First-principles data

crystal & space group & functional & remark & κL,max/κL,min at room temperature from the r²SCAN+U phonon BTE & lattice thermal conductivity along the least conductive direction at room temperature (BTE, r2SCAN+U) [W/(m K)] & r2SCAN+U direction-averaged lattice thermal conductivity κL at room temperature [W/(m K)] \\
\hline
triclinic Cu5Li2Si4O14 & P-1 & Boltzmann equation in r2SCAN+U & without scattering by spins & 2.75 & 2.18 & 4.36 \\
Gd2MoO6 & C2/c & Boltzmann equation in r2SCAN+U & without scattering by spins & 1.41 & 2.33 & 2.70 \\